DFT results

amorphous InGaZnO4 quenched at 270 K/ps, O atom (bonded to 2 In and 1 Ga; 3.37 Å from the defect) at interstitial H (charge +1; as a hydroxyl; nearest metals Ga at 2.4 Å, Ga at 2.6 Å, In at 2.7 Å, In at 2.8 Å and Ga at 2.9 Å); HSE06 on r²SCAN geometries (remark: such values missed their lab check; a learned potential made the glass); ¹⁷O quadrupolar coupling constant C_Q 3.22 MHz